Calculated properties

compound  theory  remark  thermochemical threshold energy at 0 K [eV]
the gas-phase dissociative ionization e⁻ + TeMeBr → TeBr⁺ + CH3 + 2 e⁻  B2GP-PLYP-D3(BJ)//ωB97X-D3(BJ)  not checked against measurements  10.76
gas-phase dissociative electron attachment e⁻ + PCl2(OEt) → PCl2 + OEt⁻  ωB97M-V//ωB97X-D3(BJ)  not checked against measurements  2.20